DFT results

ScHf5N5 (space group P-1, no. 2), P_N (site 2 of 3), substitution level 1/15 / r²SCAN / density of states within about 0.4 eV of the Fermi level 0.316 states/eV per atom
Ag5In (space group R3m, no. 160) / OFR2 (remark: doubtful) / density of states within about 0.4 eV of the Fermi level 0.251 states/eV per atom
TaPt3S4Se4 (space group P3m1, no. 156), I_S (site 4 of 4), substitution level 1/12 / r²SCAN / density of states within about 0.4 eV of the Fermi level 0.200 states/eV per atom
Ti3Nb2CN4 (space group I4mm, no. 107), neutral Va_N (site 2 of 4), cell size N_atoms = 50 / r2SCAN+D3(BJ) / density of states within about 0.4 eV of the Fermi level 0.386 states/eV per atom
La2IrPd3Ga4 (space group P-4m2) / GGA-PBEsol / density of states within about 0.4 eV of the Fermi level 0.638 states/eV per atom
Sr2CuS2O (space group Immm, no. 71) / vdW-DF-C09 / density of states within about 0.4 eV of the Fermi level 0.247 states/eV per atom
SrMgAg5 (space group I-4m2, no. 119), neutral Sr_i, cell size N_atoms = 28 / HSE / density of states within about 0.4 eV of the Fermi level 0.285 states/eV per atom
VNi2Ga (space group Fm-3m), W substituting for V, 1 in 8 / r²SCAN / density of states within about 0.4 eV of the Fermi level 0.824 states/eV per atom
Y2CoZn (space group Fm-3m, no. 225) / LDA (VWN) / density of states within about 0.4 eV of the Fermi level 0.767 states/eV per atom
CaRhBi2 (space group P4/nmm, no. 129), Mg_Bi (8-fold site), substitution level 1/16 / HSE / density of states within about 0.4 eV of the Fermi level 0.468 states/eV per atom
Hf2AuSi2 (space group P4/mbm) / DFT-LDA / density of states within about 0.4 eV of the Fermi level 0.395 states/eV per atom
ZrCu2Ga (space group P63/mmc), Hf substituting for Zr, 1 in 8 / HSE / density of states within about 0.4 eV of the Fermi level 0.314 states/eV per atom